Formula	Theory	Energy of the insertion transition state relative to the free reactants [kJ mol⁻¹]	net energy change from reactants to products [kJ mol⁻¹]
the insertion of SiH(NH2) into H3Si-SH	CCSD(T) at the basis limit	29.97	-160.62